Calculated properties

compound, method, remark, result
Ir substituting for one Ti atom 2.2 Å below the (100) surface of TiN, rev-vdW-DF2, this method missed its lab check on pure metals, reaction energy ΔE for host + Ir(s) → Ir-substituted host + Ti(s) 6.48 eV; segregation energy relative to the equivalent site 4.2 Å below the surface (negative if this site is favored) -0.44 eV
Ag_Ru in the outermost atomic layer of Ru(10-11), rev-vdW-DF2, this method missed its lab check on pure metals, reaction energy ΔE for host + Ag(s) → Ag-substituted host + Ru(s) -0.05 eV; segregation energy relative to the equivalent site 4.4 Å below the surface (negative if this site is favored) -1.82 eV
Rh in place of one Si atom 2.3 Å below the Mo/Si-terminated tetragonal MoSi2(110) surface, rev-vdW-DF2, this method missed its lab check on pure metals, reaction energy ΔE for host + Rh(s) → Rh-substituted host + Si(s) 1.98 eV; segregation energy relative to the equivalent site 4.5 Å below the surface (negative if this site is favored) -0.47 eV